DFT results

We ran PBEsol on Co4B3 (C2/c, No. 15) and found that its d_min(Co–first shell) is 1.979 Å and its maximum first-shell Co–neighbour separation r_max is 2.226 Å.

We ran r²SCAN on Cd5Hg2SeTe6 (Imm2) (+2% biaxial strain in the (001) plane) and found that its unit-cell edge length a is 4.697 Å, its unit-cell parameter b is 32.83 Å, its unit-cell parameter c is 6.304 Å, its volumetric mass density is 6.177 g/cm3, its average nearest-neighbor distance is 2.799 Å and its d_min(Te–first shell) is 2.838 Å.

When PtPb3P2 (P1) is calculated with PET-OMat-S (machine-learned potential), the formation energy is -0.01 eV/atom.

We ran PBEsol on InGa2P2As (I-4m2, No. 119) and found that its bulk modulus B is 73 GPa.

When Li12Mn4SO11 (Amm2) is calculated with B3LYP (remark: not the ground state), the computed band gap is 1.54 eV.

We ran r²SCAN on Ag3GaO3 (R32, No. 155) (remark: doubtful: the average over energy may be far from the value at the Fermi level itself, and can even change the other way) and found that its electronic DOS in a window of about ±0.2 eV centered on the Fermi energy is 0.484 states/eV per atom.

We ran PET-OMat-S (machine-learned potential) on ordered TiSi0.5Ge0.5 (P2/m, No. 10) (uniaxial strain ∥ [100]: -1.2%) and found that its energy relative to the unstrained structure is 0.838 meV per atom and its uniaxial stress σ (positive in tension) is -1.495 GPa.

We ran PBEsol on ordered Ta1.5Nb0.5O5 (Amm2, No. 38) (biaxially strained by -1.2% in the (001) plane) and found that its unit-cell edge length a is 7.045 Å, its unit-cell parameter b is 7.059 Å, its unit-cell parameter c is 9.543 Å, its volumetric mass density is 5.568 g/cm3, its average nearest-neighbor distance is 1.861 Å and its d_min(O–first shell) is 1.842 Å.